Calculated properties

Crystal	Symmetry	System	Theory	Remark	S at carrier concentration 1e+18 cm⁻³ and T = 600 K [μV K⁻¹]	S at carrier concentration 1e+19 cm⁻³ and T = 600 K [μV K⁻¹]	S at carrier concentration 1e+20 cm⁻³ and T = 600 K [μV K⁻¹]	S at carrier concentration 1e+21 cm⁻³ and T = 600 K [μV K⁻¹]
Ba2 Hf1 S6 Zr1	Fm-3m	mobile electrons	r²SCAN+SOC	The undoped crystal's own electrons and holes change the coefficient by 10 μV/K or more up to 10¹⁸ per cm³ at 900 K, and the second set's often at heavier doping and lower temperature too. Those values hang on the gap, and on giving electrons and holes the same relaxation time. r2SCAN usually makes a gap too narrow. HSE06 gives these bands a gap of 1.25 eV	-582	-387	-207	-68
MgP2	P43212	electrons	r²SCAN+SOC	-	-604	-406	-213	-72
Ge6 N8 Sr1	Imm2	mobile electrons	r²SCAN+SOC	-	-670	-472	-278	-107
O11 Pb1 Ta2 V2	R-3m	mobile electrons	HSE06+SOC	-	-648	-452	-266	-135